{"formula": "beta-N4Si3", "case": "started as P63", "xc": "WC", "energy relative to the P63/m structure [meV/atom]": 0.00}
{"formula": "beta-Ge3N4", "sg": "P63/m, no. 176", "case": "started as P63", "xc": "PBEsol", "energy relative to the P63/m structure [meV/atom]": 0.00}